First-principles data

r2SCAN+rVV10 on rescaled r2SCAN geometries predicts that Nᵢ migration in RuTi (Pm-3m, no. 221) (remark: not checked against measurements) has a 3D migration energy barrier Em without zero-point correction of 2.03 eV and a ZPE-corrected 3D migration barrier (ZPE from r2SCAN) of 2.01 eV. PBEsol on rescaled r2SCAN geometries predicts that Cᵢ migration in zirconium diboride (ZrB₂) (P6/mmm, no. 191) (via a kick-out step in which C replaces a lattice B atom) (remark: not checked against measurements) has a 3D migration energy barrier Em without zero-point correction of 2.26 eV and a ZPE-corrected 3D migration barrier (ZPE from r2SCAN) of 2.21 eV. DFT-r2SCAN predicts that Heᵢ migration in tungsten (W) (Pm-3n, no. 223) (remark: not checked against measurements) has a 3D migration energy barrier Em without zero-point correction of 0.12 eV and a ZPE-corrected migration barrier for 3D diffusion of 0.09 eV. RPBE on rescaled r2SCAN geometries gives Cᵢ migration in platinum dialuminide (PtAl₂) (Fm-3m, no. 225) (resting state: C_Pt + kicked-out Pt) (remark: not checked against measurements; the lowest interstitial has a host atom off its site, which may take a high barrier to reach; in the undisturbed crystal it would dissolve less, bind to vacancies more strongly and perhaps move faster) a 3D migration energy barrier Em without zero-point correction of 1.24 eV and a ZPE-corrected 3D migration barrier (ZPE from r2SCAN) of 1.23 eV.